First-principles data

Crystal & Space group & System & Theory & Remark & Result \\
\hline
β-silicon carbide & - & carbon–silicon divacancy (VC–VSi), in its lowest form at each charge & r2SCAN & not checked against measurements & lowest principal value of the elastic dipole tensor for q = +1, EF = E_VBM (positive = expansive) -4.4 eV; intermediate principal component of the defect elastic dipole in charge state +1, Fermi energy at the valence-band maximum, positive for a defect that expands the host -1.3 eV; largest principal value of the elastic dipole tensor in charge state +1 with the Fermi level at the VBM (positive for lattice expansion) 7.4 eV \\
wurtzite AlN & P63mc & Y on Al's site next to a vacancy of Al, in its lowest form at each charge & HSE06 & not checked against measurements & lowest principal value of the elastic dipole tensor for q = -1, EF = E_VBM (positive = expansive) 1.8 eV; intermediate principal component of the defect elastic dipole in charge state -1, Fermi energy at the valence-band maximum, positive for a defect that expands the host 27.9 eV; largest principal value of the elastic dipole tensor in charge state -1 with the Fermi level at the VBM (positive for lattice expansion) 31.8 eV \\
α-gallium nitride & - & Ca substituting for Ga (CaGa), in its lowest form at each charge & DD-r2SCAN & not checked against measurements & lowest principal value of the force dipole tensor at defect charge q = 0 (positive when it dilates the crystal) 12.6 eV; middle principal value of the elastic dipole tensor Pij at q = 0 (positive = expands the crystal) 15.7 eV; highest principal component of the elastic dipole tensor, P_max (charge state 0, positive for expansion of the host) 15.9 eV \\
monoclinic HfO2 & - & Tc on Hf's site, in its lowest form at each charge & DD-r2SCAN & the supercell may bias an open shell's anisotropy; not checked against measurements & lowest principal value of the elastic dipole tensor for q = +1, EF = E_VBM (positive = expansive) -10.9 eV; intermediate principal component of the defect elastic dipole in charge state +1, Fermi energy at the valence-band maximum, positive for a defect that expands the host -8.1 eV; largest principal value of the elastic dipole tensor in charge state +1 with the Fermi level at the VBM (positive for lattice expansion) -5.9 eV \\
α-alumina & - & Cl substituting for O neighboring an O self-interstitial (Cl_O–O_i), in its lowest form at each charge & r2SCAN & not checked against measurements & lowest principal value of the elastic dipole tensor for q = -1, EF = E_VBM (positive = expansive) 20.6 eV; intermediate principal component of the defect elastic dipole in charge state -1, Fermi energy at the valence-band maximum, positive for a defect that expands the host 38.7 eV; largest principal value of the elastic dipole tensor in charge state -1 with the Fermi level at the VBM (positive for lattice expansion) 46.3 eV \\
diamond cubic silicon & - & substitutional Al impurity neighboring a Cu interstitial (Al_Si–Cu_i), in its lowest form at each charge & r2SCAN & - & lowest principal value of the force dipole tensor at defect charge q = 0 (positive when it dilates the crystal) 4.8 eV; middle principal value of the elastic dipole tensor Pij at q = 0 (positive = expands the crystal) 4.8 eV; highest principal component of the elastic dipole tensor, P_max (charge state 0, positive for expansion of the host) 7.5 eV \\
beta-Si3N4 & P63/m & Si on N's site, in its lowest form at each charge & r2SCAN & the supercell may bias an open shell's anisotropy; not checked against measurements & lowest principal value of the elastic dipole tensor for q = +2, EF = E_VBM (positive = expansive) 3.9 eV; intermediate principal component of the defect elastic dipole in charge state +2, Fermi energy at the valence-band maximum, positive for a defect that expands the host 29.0 eV; largest principal value of the elastic dipole tensor in charge state +2 with the Fermi level at the VBM (positive for lattice expansion) 35.9 eV \\
monoclinic HfZrO4 (HZO) & Pc, monoclinic & Al substituting for Zr neighboring the O vacancy (AlZr–VO), an ordered alloy, in its lowest form at each charge & DD-r2SCAN & not checked against measurements & lowest principal value of the elastic dipole tensor for q = +1, EF = E_VBM (positive = expansive) -8.5 eV; intermediate principal component of the defect elastic dipole in charge state +1, Fermi energy at the valence-band maximum, positive for a defect that expands the host -1.1 eV; largest principal value of the elastic dipole tensor in charge state +1 with the Fermi level at the VBM (positive for lattice expansion) 5.4 eV \\